compound	symmetry	method	result
tetragonal MgInIO6	No. 102	DFT-HSE06	computed minimum direct band gap 2.96 eV
hexagonal Tl3PO4	No. 173	DFT-HSE06	computed minimum direct band gap 3.64 eV
hexagonal LaBr2F	No. 194	r²SCAN+D3	computed minimum direct band gap 4.09 eV
orthorhombic AcPaO4	No. 36	r²SCAN+rVV10	computed minimum direct band gap 3.67 eV
orthorhombic Hg(NO3)2	No. 68	DFT-HSE06	computed minimum direct band gap 3.57 eV
trigonal Pb2Cd(BO3)2	No. 147	DFT-HSE06	computed minimum direct band gap 4.42 eV
cubic BaSrPtTe	No. 216	r²SCAN+rVV10	computed minimum direct band gap 1.30 eV
trigonal RbInW2O8	No. 164	DFT-HSE06	computed minimum direct band gap 6.35 eV
InCrO4Cl	C2/m	DFT-HSE06	computed minimum direct band gap 3.59 eV
monoclinic InSbO4	No. 14	DFT-HSE06	computed minimum direct band gap 2.45 eV
NaLiTe	Pnma	DFT-HSE06	computed minimum direct band gap 3.16 eV
NbOF3	Imm2	HSE06+D3	computed minimum direct band gap 5.86 eV; theoretical density 4.16 g/cm³; ΔE vs. competing phases 70 meV per atom
antifluorite Li2Te	-	DFT-HSE06	computed minimum direct band gap 3.98 eV
trigonal Cs6Gd4O9	No. 147	DFT-r2SCAN	computed minimum direct band gap 1.68 eV
tetragonal Cu4ZrS4	No. 121	DFT-HSE06	computed minimum direct band gap 2.91 eV
monoclinic Pb2HgO2Cl2	No. 12	HSE06+D3	computed minimum direct band gap 3.29 eV; theoretical density 8.06 g/cm³; ΔE vs. competing phases -52 meV per atom